DFT results

Task: estimate the the RPA on a reaction (on r²SCAN's orbitals) result for PuNi3-type YIr<sub>3</sub>.
Answer: reaction energy ΔE<sub>r</sub> for loss of Y as a solid at the RPA level 2.45 eV per Y atom